Computed values

amorphous HfO2 with 6.7 OH/nm², H2O adsorbed on a full inhibitor layer of 1,2,4-triazole (bound by triazole + OH* → C2H2N3* + H2O; 4.2 per nm²), 1.19 nm² periodic slab model; r²SCAN+rVV10 (remark: this method missed its lab check on layers' densities and losses; one patch of a glass that a learned potential made); molecular adsorption energy (negative if bound): -0.98 eV